Calculated properties

At the HSE06 level, orthorhombic ordered In0.75Al0.25P0.25As0.75 [#25] (at a pressure of 2 GPa) shows a minimum optical phonon frequency ω_min at the Γ point (imaginary modes negative) of 48.76 1/cm.
At the PBEsol level, Cd3In2O6 [R3m] shows a minimum optical phonon frequency ω_min at the Γ point (imaginary modes negative) of 32.20 1/cm.
At the GFN1-xTB (tight binding) level, anti-rutile Ti2N (+1.5% strain along the [110] axis, no transverse cell relaxation) shows a minimum optical phonon frequency ω_min at the Γ point (imaginary modes negative) of -135.0 1/cm.
According to SevenNet-l3i5 (machine-learned potential), Li5PS [P4/mmm] has a minimum optical phonon frequency ω_min at the Γ point (imaginary modes negative) of 177.9 1/cm.
At the PET-OMat-S (machine-learned potential) level, rhombohedral NaAg2InCl6 [#146] shows a minimum optical phonon frequency ω_min at the Γ point (imaginary modes negative) of 30.22 1/cm.
At the PBEsol level, rhombohedral Sc2SrSnO6 [#146] (constrained to the Sc2CaSnO6 lattice) shows a minimum optical phonon frequency ω_min at the Γ point (imaginary modes negative) of 123.2 1/cm, an average electronic part of the relative permittivity of 4.487, a static refractive index n(0) averaged over directions of 2.118 and a birefringence (n_e − n_o) of -0.066.
According to PBEsol, inverse perovskite Sc3InN (uniaxially strained by -2% along [111]) has a minimum optical phonon frequency ω_min at the Γ point (imaginary modes negative) of 152.6 1/cm.
According to PBEsol, hexagonal CrPt5 [#189] (remark: not the ground state) has a minimum optical phonon frequency ω_min at the Γ point (imaginary modes negative) of 68.68 1/cm.
At the r2SCAN level, Cs2Al2As2S [C2/m] shows a minimum optical phonon frequency ω_min at the Γ point (imaginary modes negative) of 50.48 1/cm, an average electronic part of the relative permittivity of 5.539 and a static refractive index n(0) averaged over directions of 2.353.
According to LDA, monoclinic Al2BiAsTe4 [#10] has a minimum optical phonon frequency ω_min at the Γ point (imaginary modes negative) of -47.07 1/cm.
At the r2SCAN level, rhombohedral ordered Hg0.2Cd0.8S0.2Te0.8 [#160] ((0001) biaxial strain, ε = +1.6%) shows a minimum optical phonon frequency ω_min at the Γ point (imaginary modes negative) of 17.99 1/cm.
According to PBEsol, rhombohedral Ni2Ru3 [#166] (constrained to the Ni2Cu3 lattice) has a minimum optical phonon frequency ω_min at the Γ point (imaginary modes negative) of 99.25 1/cm.
At the PBEsol level, tetragonal WPt2Cu [#123] ((100) biaxial strain, ε = -0.75%) shows a minimum optical phonon frequency ω_min at the Γ point (imaginary modes negative) of 103.3 1/cm.
At the HSE06 level, L21 TaCo2Al ((001) biaxial strain, ε = -0.75%) shows a minimum optical phonon frequency ω_min at the Γ point (imaginary modes negative) of 198.2 1/cm.
According to r2SCAN, half-Heusler ScRhTe has a minimum optical phonon frequency ω_min at the Γ point (imaginary modes negative) of 168.5 1/cm, a directionally averaged lattice thermal conductivity κ_L at room temperature of 12.99 W/mK and an average lattice thermal conductivity of the isotopically pure crystal at room temperature of 13.23 W/mK.
According to PBEsol, monoclinic WO3 [#14] (uniaxially strained by -2% along [100]) has a minimum optical phonon frequency ω_min at the Γ point (imaginary modes negative) of 35.48 1/cm.
According to r2SCAN, HgPb3Se3Te [R3m] has a minimum optical phonon frequency ω_min at the Γ point (imaginary modes negative) of 32.40 1/cm.
According to SevenNet-0 (machine-learned potential), Mg2ZnBN3 [P63/mmc] has a minimum optical phonon frequency ω_min at the Γ point (imaginary modes negative) of 45.68 1/cm.
According to LDA, hexagonal SrHOI [#186] has a minimum optical phonon frequency ω_min at the Γ point (imaginary modes negative) of 27.03 1/cm, an average electronic part of the relative permittivity of 3.749, a static refractive index n(0) averaged over directions of 1.936 and a birefringence (n_e − n_o) of -0.018.
According to r2SCAN, orthorhombic Ti2Mg [#63] (constrained to the Ti2In lattice) has a minimum optical phonon frequency ω_min at the Γ point (imaginary modes negative) of 65.21 1/cm.
According to r2SCAN, cubic Ca3GaO [#221] ((001) plane strained biaxially by +1.6%, remaining dimensions unchanged) (remark: doubtful) has a minimum optical phonon frequency ω_min at the Γ point (imaginary modes negative) of 97.99 1/cm.
At the PBEsol level, cubic AlSb [#216] (shear strain of +2.25% between the [110] and [001] directions) shows a minimum optical phonon frequency ω_min at the Γ point (imaginary modes negative) of 310.1 1/cm.
At the HSE06 level, trigonal CsLiHgF6 [#156] shows a minimum optical phonon frequency ω_min at the Γ point (imaginary modes negative) of -580.8 1/cm.
According to HSE06, La4PtIn3 [Pmm2] has a minimum optical phonon frequency ω_min at the Γ point (imaginary modes negative) of -31.02 1/cm.
According to BEEF-vdW, tetragonal BaCuSn3 [#107] has a minimum optical phonon frequency ω_min at the Γ point (imaginary modes negative) of 59.88 1/cm.
According to PBEsol, orthorhombic MoNbNi [#46] has a minimum optical phonon frequency ω_min at the Γ point (imaginary modes negative) of 102.8 1/cm, a λ_ep of 0.652 and an electron mean free path (EMFP) at room temperature of 2.193 nm.
At the PET-OMat-S (machine-learned potential) level, InAl3SbAs3 [P3m1] (+1.5% biaxial strain in the (10-10) plane) shows a minimum optical phonon frequency ω_min at the Γ point (imaginary modes negative) of 38.62 1/cm.
According to LDA, TlHCl2 [R-3m] has a minimum optical phonon frequency ω_min at the Γ point (imaginary modes negative) of 60.15 1/cm, an average electronic part of the relative permittivity of 3.080, a static refractive index n(0) averaged over directions of 1.755 and a birefringence (n_e − n_o) of 0.090.
According to HSE06, L21 Fe2GaV ((001) biaxial strain, ε = -0.75%) has a minimum optical phonon frequency ω_min at the Γ point (imaginary modes negative) of 227.8 1/cm.
At the Stillinger-Weber (force field) level, trigonal ordered Cd0.75Hg0.25S0.25Te0.75 [#156] (uniaxially strained by -0.5% along [11-20]) shows a minimum optical phonon frequency ω_min at the Γ point (imaginary modes negative) of 33.80 1/cm.
At the PBEsol level, NbV2 [Fd-3m] shows a minimum optical phonon frequency ω_min at the Γ point (imaginary modes negative) of 183.8 1/cm.
At the PBEsol level, hexagonal Zr6HfAl [#187] shows a minimum optical phonon frequency ω_min at the Γ point (imaginary modes negative) of 74.57 1/cm.